First-principles data

* α-cristobalite SiO2(101) with a single-silanol density of 4.9 nm⁻², band of the O-H stretch of weakly hydrogen-bonded OH bonded to Si (the higher in wavenumber of 2 such; 3 modes per cell) at the reacting site before the step O-H* + SiMe3Cl → O-SiMe2Cl* + CH4, 1.6 nm² cell: GGA-PBEsol (remark: not checked against measurements; rough, from few k-points) absolute IR intensity A per cell (E ∥ surface, both directions summed) 1200 km/mol